DFT results

Task: estimate the PBE result for Sc₄Fe₂InAl in Pmmm, no. 47 (biaxially strained by +2.4% in the (010) plane).
Answer: maximum first-shell bond length around iron 2.743 Å and lattice strain Δd/d0 of the (010) planes -1.512 %

Q: What does PBEsol give for Fe2CoNi in Pmma (+1% biaxial strain in the (010) plane)?
A: The maximum first-shell bond length around iron is 2.523 Å and the lattice strain Δd/d0 of the (010) planes is -1.321 %.

Task: estimate the PBE result for Ti₄Fe₂O in C2/m, no. 12 (biaxially strained by +1% in the (001) plane) (remark: doubtful).
Answer: maximum first-shell bond length around iron 1.927 Å and lattice strain Δd/d0 of the (001) planes -0.895 %

Task: estimate the PBEsol result for Fe₃Co₃Pb₂C₂ in Pmmm, no. 47 (biaxially strained by +1% in the (100) plane).
Answer: maximum first-shell bond length around iron 1.957 Å and lattice strain Δd/d0 of the (100) planes -0.634 %

Q: What does PBEsol give for FeCoPtNi in Pmmm, no. 47 (biaxially strained by -1% in the (001) plane)?
A: The maximum first-shell bond length around iron is 2.586 Å and the lattice strain Δd/d0 of the (001) planes is 1.040 %.

Task: estimate the PBEsol result for FeNiB in Fmmm.
Answer: maximum first-shell bond length around iron 2.656 Å

Task: estimate the PBE result for copper iron tin sulphide (Cu₂FeSnS₄) in Fmm2, no. 42 (biaxially strained by +1.5% in the (001) plane).
Answer: maximum first-shell bond length around iron 2.300 Å and lattice strain Δd/d0 of the (001) planes -1.882 %

Task: estimate the LDA result for Fe₃NiB₂ in Fmm2, no. 42 (biaxially strained by +2% in the (001) plane).
Answer: maximum first-shell bond length around iron 2.658 Å and lattice strain Δd/d0 of the (001) planes -1.889 %

Q: What does PBEsol give for FeNiB₂ in P2₁/m, no. 11 (uniaxially strained by +1.5% along [100])?
A: The maximum first-shell bond length around iron is 2.166 Å and the mean lateral strain ε_lat is -0.503 %.

Q: What does PBEsol give for Fe2Ni in C2/m (+1% biaxial strain in the (001) plane)?
A: The maximum first-shell bond length around iron is 2.557 Å and the lattice strain Δd/d0 of the (001) planes is -1.161 %.

Task: estimate the PBE result for Na₄Fe₃ZnAs₄ in Pmm2, no. 25 (uniaxially strained by +0.5% along [100]).
Answer: maximum first-shell bond length around iron 2.894 Å and mean lateral strain ε_lat -0.164 %

Task: estimate the PBEsol result for Fe₅Pt₃Ni₄ in Pm, no. 6 (biaxially strained by -2.4% in the (001) plane).
Answer: maximum first-shell bond length around iron 2.725 Å and lattice strain Δd/d0 of the (001) planes 2.181 %

Q: What does rVV10 give for FePS3 in C2/m (+1.5% biaxial strain in the (001) plane)?
A: The maximum first-shell bond length around iron is 2.574 Å and the lattice strain Δd/d0 of the (001) planes is -0.619 %.

Task: estimate the PBE result for MnFe₂Pd₂Ni₇ in Pmm2, no. 25 (uniaxially strained by -1.6% along [010]).
Answer: maximum first-shell bond length around iron 2.626 Å and mean lateral strain ε_lat 0.611 %

Q: What does PBE give for barium ferroniobate (Ba₂FeNbO₆) in Amm2, no. 38?
A: The maximum first-shell bond length around iron is 2.267 Å.

Q: What does PBE give for FeCo₃ in Pmm2, no. 25 (biaxially strained by -2% in the (010) plane)?
A: The maximum first-shell bond length around iron is 2.527 Å and the lattice strain Δd/d0 of the (010) planes is 1.250 %.